Simulation summary

Formula & Symmetry & Theory & Result \\
\hline
double perovskite La2NiTiO6 & - & r²SCAN & crystal density 6.59 g/cm³; decomposition energy (negative if stable) -30 meV atom⁻¹; cohesive energy 6.63 eV/atom \\
Sr-Tl compound Sr5Tl3 & I4/mcm & r²SCAN & rigidity modulus 6 GPa; Young's modulus (Y) 16 GPa \\
Ca3In2Te4 (calcium indium telluride) & P-3m1 & DD-RSH-CAM with spin-orbit coupling & calculated Eg^dir − Eg (DD-RSH-CAM) 0.46 eV \\
Sr-Pd-Cd compound SrPd2Cd2 & I4/mmm & r2SCAN+rVV10 & net magnetization 0.00 μB per atom \\
LiMnFeO3 (lithium manganese iron oxide) & C222 & PBE+U & net magnetization 0.00 μB per atom \\
TiMnAs (titanium manganese arsenide) & Pnma & r²SCAN & crystal density 6.74 g/cm³; cohesive energy 4.35 eV/atom; density of states at the Fermi level 0.258 per eV per atom \\
MgHgO2 (magnesium mercury oxide) & P63/mmc & GGA-PBEsol & net magnetization 0.00 μB per atom \\
LiZnAlF6 (lithium zinc aluminum fluoride) & P-31c & r²SCAN & crystal density 3.95 g/cm³; cohesive energy 4.62 eV/atom \\
BeHBO3 & P21 & mBJ & calculated minimum direct gap minus fundamental gap with the modified Becke–Johnson potential 0.11 eV \\
Ta4VAs3P2 & P63/mmc & r²SCAN & bulk modulus K 174 GPa \\
LiBPO4F & P21 & r²SCAN & crystal density 2.51 g/cm³ \\
UHTe & P4/nmm & r²SCAN & crystal density 9.78 g/cm³; decomposition energy (negative if stable) 22 meV atom⁻¹; cohesive energy 4.29 eV/atom; density of states at the Fermi level 0.13 per eV per atom \\
MgTiVO4 (magnesium titanium vanadium oxide) & P4122 & r2SCAN+rVV10 & crystal density 4.16 g/cm³; cohesive energy 6.33 eV/atom \\
YNiGaGe2 (yttrium nickel gallium germanide) & Cmmm & r²SCAN & rigidity modulus 56 GPa; Young's modulus (Y) 142 GPa \\
BaHfSe2S & Pnma & HSE & calculated direct gap Eg^dir 1.42 eV \\
LaMn2C2 & I4/mmm & r²SCAN & maximum on-site magnetic moment 1.71 μB; Js 0.57 T; unsigned degree of spin polarisation at EF 39 %; energy gain of the FM state over the most stable alternative spin configuration 26 meV per magnetic atom \\